{"compound": "CdSiAsP", "space_group": "Cc", "system": "P vacancy, in the growth that favours it most", "method": "r²SCAN with HSE06 band edges", "remark": "further charges may be stable", "defect formation energy at mid-gap [eV]": 2.15}
{"compound": "tetragonal Be5Te3Se2", "space_group": "I-4m2, no. 119", "system": "Li(Be) center, 2a site (0, 0, 0), most favorable growth conditions for the defect", "method": "r²SCAN with HSE06 band edges", "defect formation energy at mid-gap [eV]": -0.20}
{"compound": "monoclinic SrSiN2", "space_group": "P21/c, no. 14", "system": "Si(N) center, site 4e, (x, y, z) = (0.28, 0.73, 0.12), μ limit with the lowest defect E_form", "method": "r²SCAN with HSE06 band edges", "remark": "further charges may be stable", "defect formation energy at mid-gap [eV]": 4.14}
{"compound": "orthorhombic CuB4O7", "space_group": "Cmcm, no. 63", "system": "(100)-oriented surface, top layer O, then B", "method": "r2SCAN", "occupied surface-state level above the bulk VBM [eV]": 0.63, "half the trace of the surface stress tensor (tensile positive) [N/m]": 2.0}
{"compound": "Ba2SrWO6", "space_group": "R-3", "system": "(0001) surface, ending in half a plane of Sr over Ba, from the bulk band edges", "method": "r2SCAN", "E_vac − E_CBM [eV]": -0.04}
{"compound": "monoclinic InSe", "system": "Sb(Se) center", "method": "r²SCAN+rVV10 with HSE06 band edges", "remark": "further charges may be stable", "ε(3+/1+) − E_v [eV]": 0.04, "E_c − ε(3+/1+) [eV]": 1.54, "ε(1+/1−) − E_v [eV]": 0.32, "E_c − ε(1+/1−) [eV]": 1.26}
{"compound": "delafossite ScCuO2", "space_group": "R-3m, no. 166", "system": "Mg(Cu) center", "method": "r²SCAN with HSE06 band edges", "unpaired electron count at charge +1": 0.00, "unpaired electron count at charge 0": 1, "unpaired electron count at charge -1": 0.00}
{"compound": "hexagonal Nb3MnS6", "space_group": "P6322, no. 182", "system": "(10-10)-oriented surface, top layer half a layer of Nb2S4, then MnNb2S4", "method": "r2SCAN", "surface energy σ [J m-2]": 1.39}